r²SCAN gives MnFe$_2$Sn$_3$ (space group Cmmm, No. 65) a mean Bader basin volume (Mn) of 12.7 Å³, a mean Bader basin volume (Fe) of 13.5 Å³ and a mean Bader basin volume (Sn) of 24.1 Å³.

r²SCAN predicts that CaGa$_4$ (space group I4/mmm, No. 139) has an electrons per atom (filled shells, Ga 4s) of 1.1, a band centre from the Fermi level (filled shells, Ga 4s) of -6.87 eV, an electrons per atom (filled shells, Ga 4p) of 2.3 and a band centre from the Fermi level (filled shells, Ga 4p) of -3.77 eV.

HSE06 predicts that Zr$_5$P$_2$Te$_4$ (space group R$\bar{3}$m, No. 166) has a theoretical band gap of 0.00 eV.

r²SCAN gives AuZn$_6$Ga$_2$ (space group Immm, No. 71) a reflectance (450 nm) of 71 %, a reflectance (550 nm) of 67 %, a reflectance (633 nm) of 75 % and a reflectance (650 nm) of 76 %.